DFT results

| crystal | space group | theory | result |
|---|---|---|---|
| orthorhombic CeCoSb3 | Pbcm | r2SCAN | dNN(Co–Sb) 2.56 Å; shortest Sb–Sb bond length 3.03 Å; dNN(Ce–Sb) 3.23 Å |
| trigonal Cs2Gd2SeS3 | P3m1 | r2SCAN+rVV10 | dNN(Gd–S) 2.80 Å; dNN(Gd–Se) 2.89 Å; dNN(Cs–S) 3.47 Å |
| monoclinic Sr8Mg2Ag | C2/m | r2SCAN | dNN(Sr–Ag) 3.27 Å; dNN(Sr–Mg) 3.56 Å |
| cubic LaCu3Ni4O12 | Im-3 | r2SCAN+U | dNN(Cu–O) 1.86 Å; dNN(Ni–O) 1.95 Å; dNN(La–O) 2.59 Å |
| trigonal Tl3MgHg2F9 | P-3m1 | r2SCAN | dNN(Mg–F) 1.98 Å; dNN(Hg–F) 2.27 Å; dNN(Tl–F) 2.96 Å |
| Ca8PtZn2 | Cm | r2SCAN | dNN(Ca–Pt) 2.97 Å; dNN(Ca–Zn) 3.02 Å |
| monoclinic CsMnGa2(PO4)3·2H2O | C2/c | r2SCAN+U | dNN(H–O) 0.98 Å; dNN(P–O) 1.51 Å; dNN(Ga–O) 1.86 Å; dNN(Mn–O) 2.08 Å; dNN(Cs–O) 3.09 Å |
| cubic ScHfNi2 | Fm-3m | r2SCAN | dNN(Hf–Ni) 2.73 Å; dNN(Sc–Ni) 2.73 Å |
| cubic Cs2ReCl6 | Fm-3m | r2SCAN+rVV10 | dNN(Re–Cl) 2.37 Å; dNN(Cs–Cl) 3.60 Å |
| monoclinic Ba2Sr4Ca3 | C2/m | r2SCAN | dNN(Sr–Ca) 4.03 Å; dNN(Ba–Ca) 4.06 Å |
| monoclinic RbBa2P5O15 | Pc | r2SCAN | dNN(P–O) 1.48 Å; dNN(Ba–O) 2.64 Å; dNN(Rb–O) 2.82 Å |
| tetragonal Tl2SnCl5F | I4mm | r2SCAN+rVV10 | dNN(Sn–F) 1.97 Å; dNN(Sn–Cl) 2.42 Å; dNN(Tl–Cl) 3.41 Å |
| Ca4Pu3RuN8 | R-3m | r2SCAN | dNN(Ru–N) 2.30 Å; dNN(Pu–N) 2.31 Å; dNN(Ca–N) 2.49 Å |
| orthorhombic CaMg14Ga | Amm2 | r2SCAN | dNN(Mg–Ga) 3.01 Å; shortest Mg–Mg bond length 3.07 Å; dNN(Ca–Ga) 3.16 Å |
| monoclinic RbC2AsO6 | C2/c | r2SCAN | dNN(C–O) 1.22 Å; dNN(As–O) 1.86 Å; dNN(Rb–O) 2.89 Å |
| tetragonal MgHfGa2 | P4/mmm | r2SCAN | dNN(Hf–Ga) 2.89 Å; dNN(Mg–Ga) 2.89 Å |
| Sr3Bi2F | Pnma | r2SCAN+rVV10 | dNN(Sr–F) 2.48 Å; dNN(Sr–Bi) 3.31 Å |
| trigonal ordered NaSe0.75S0.25 | P3m1 | r2SCAN | dNN(Se–S) 2.31 Å; shortest Se–Se bond length 2.44 Å; dNN(Na–S) 2.86 Å; dNN(Na–Se) 2.92 Å |
| Ba2Sc3Sn4 | P21/c | r2SCAN | dNN(Sc–Sn) 2.98 Å; shortest Sn–Sn bond length 2.98 Å; dNN(Ba–Sn) 3.42 Å |
| trigonal ScAu3Zn2 | P-3m1 | r2SCAN | dNN(Au–Zn) 2.60 Å; dNN(Sc–Au) 2.81 Å |
| monoclinic Li2Mg3PaSe6 | C2/m | r2SCAN | dNN(Mg–Se) 2.75 Å; dNN(Li–Se) 2.81 Å; dNN(Pa–Se) 2.84 Å |
| trigonal Tl3MnV2F9 | P-3m1 | r2SCAN+U | dNN(V–F) 2.09 Å; dNN(Mn–F) 2.12 Å; dNN(Tl–F) 2.97 Å |
| triclinic CsPu(SO4)2 | P-1 | r2SCAN | dNN(S–O) 1.45 Å; dNN(Pu–O) 2.35 Å; dNN(Cs–O) 3.16 Å |
| trigonal Hf4GeAs3 | P-3m1 | r2SCAN | dNN(Hf–As) 2.65 Å; dNN(Hf–Ge) 2.66 Å |